DFT results

- CdHgSTe(11-20) surface in R3m, thickness t = 6.6 Å: LDA (remark: doubtful: it includes the strain energy of another functional's geometry) surface energy 0.4 J/m2
- GeC3Si6 in Cm: PBEsol (remark: doubtful: the cell and its end members may not have kept one structure) ΔE$_{mix}$ vs. Cm Ge$_{2}$Si$_{3}$ and Cm C$_{2}$Si$_{3}$ -69.41 meV atom⁻¹
- HfZrO$_{4}$ (HZO) in Cmmm, neutral Zr vacancy (VZr), 24-atom simulation cell, with respect to the elemental phases: PBEsol (remark: doubtful: it includes the strain energy of another functional's geometry) formation energy 16.8 eV
- CuInSe$_{2}$ (copper indium diselenide) in P-4m2, Zn on the In site (ZnIn), 1 of 8 replaced: r2SCAN+rVV10 (remark: doubtful: it includes the strain energy of another functional's geometry) substitution energy E$_{sub}$ 0.0 eV
- ZrTiSi$_{2}$ in Pmc2$_{1}$, neutral Zr vacancy (VZr), simulation box of 32 atoms: PBE electronic density of states near the Fermi level (within about 0.4 eV) 0.462 states/eV per atom
- CaC2-II in C2/c, (010) surface, 8.2 Å film: HSE06@PBE E$_{vac}$ − E$_{VBM}$ 6.2 eV
- FeCo$_{4}$ in I4/mmm: EAM (force field) C$_{44}$ 99.90 GPa, VRH Poisson's ratio 0.354, longitudinal wave velocity of the polycrystalline aggregate 5.205 km s⁻¹, polycrystalline transverse sound velocity 2.473 km s⁻¹, Debye temperature Θ$_{D}$ from the average sound velocity 369.7 K
- GaBP$_{2}$ in R3m, neutral P antisite on the Ga site (PGa), 28-atom simulation cell, with respect to the elemental phases: SevenNet-l3i5 (machine-learned potential) formation energy -0.2 eV